Simulation summary

At the DFT (r2SCAN) level, the cadmium sulfide CdS (space group No. 186) (wurtzite, (10-10)[-12-10] shear, all other stress components relaxed) shows a change in volume when sheared to 21% strain of -2.9 %, a change in volume when sheared to 24.5% strain of -4.0 %, a change in volume when sheared to 26.3% strain of -4.6 %, a change in volume when sheared to 28% strain of -5.2 %, a change in volume when sheared to 29.8% strain of -5.9 % and a change in volume when sheared to 31.5% strain of -6.6 %.
According to DFT (r2SCAN), intermetallic PtAl2 (space group No. 225) (fluorite type, uniaxial deformation normal to (100), transverse strains held at zero) has a volume change at 1.2% tensile strain of 1.2 %, a volume change at 3% tensile strain of 3.0 %, a volume change at 6% tensile strain of 6.0 %, a volume change at 9% tensile strain of 9.0 %, a volume change at 12% tensile strain of 12.0 % and a volume change at 15% tensile strain of 15.0 %.
At the DFT (r2SCAN) level, the ruthenium silicide RuSi (space group No. 221) (one-dimensional strain normal to (110), laterally clamped) (remark: past the first instability in r2SCAN) shows a volume change at 27% tensile strain of 27.0 %.